formula & case & functional & remark & polarization switching barrier [meV per 5-atom cell] \\
\hline
single-layer Al$_{2}$Se$_{3}$ with an α-In$_{2}$Se$_{3}$-type structure & coherent polarization reversal at fixed lattice & HSE06 on r2SCAN+rVV10 geometries & not checked against measurements; not at this method's own saddle & 139.08 \\
single-layer Al$_{2}$Te$_{3}$ with an α-In$_{2}$Se$_{3}$-type structure & coherent polarization reversal at fixed lattice & LDA & not checked against measurements; the gap closes away from the polar form, so it's sensitive to the k-mesh & 65.07 \\